Calculations on an ordered monolayer of the thiol C6HF5S (R-SH → RS* + H*, R = pentafluorophenyl, H* on a surface anion) on clean Cu₂O(111) surface (grafting density 3.23 molecules/nm², 2 per simulation cell) with rev-vdW-DF2 (remark: this kind of calculation missed its lab check; such tilts were far too large; a non-stoichiometric surface may be more stable; the molecules pull a cation off the surface, and may etch it) yield a tail tilt ⟨θ⟩ from the surface normal of 46 degrees.